Simulation summary

| Compound | Space group | Method | Result |
|---|---|---|---|
| BaCa₄Co₂N₄ (barium calcium cobalt nitride) | P4/ncc | r²SCAN | CBM effective mass 2.00 m_0 |
| YCoTeO₆ | P-31c | r2SCAN+U | conduction-band effective mass parallel to the ab plane 5.1 m_0; m_e*[001] 9.0 m_0 |